Q: What does HSE06 give for the (110) facet of WCrB$_{2}$ (space group I4$_{1}$md) (d$_{slab}$ = 5.3 Å) (remark: doubtful: it includes the strain energy of another functional's geometry)?
A: The γ$_{surf}$ is 3.0 J m⁻².

Task: estimate the HSE06 result for the (001) facet of BaSiSe$_{3}$ (space group C2/m) (d$_{slab}$ = 16.0 Å).
Answer: γ$_{surf}$ 0.1 J m⁻²